gold monosulfide (space group C2/m), -2.25% biaxial (100) strain at constant perpendicular cell length
functional: r2SCAN+D3(BJ)
calculated smallest direct gap: 1.224 eV

CsYCdI6 (space group P312)
functional: DFT-r2SCAN
calculated smallest direct gap: 2.964 eV